Computed values

tetragonal Y2Pd2In (No. 127) by r2SCAN → ρλ along the worst axis 23.1 ×10⁻¹⁶ Ω m²
tetragonal Ca12Rh5 (No. 87) by r2SCAN → ρλ along the worst axis 44.9 ×10⁻¹⁶ Ω m²
HfCr3Pt12 (P4/mmm) by r2SCAN → ρλ along the worst axis 16.3 ×10⁻¹⁶ Ω m², degree of transport spin polarisation 5 %
CoPt3Cu2 (Cmmm) by r2SCAN → ρλ along the worst axis 20.4 ×10⁻¹⁶ Ω m²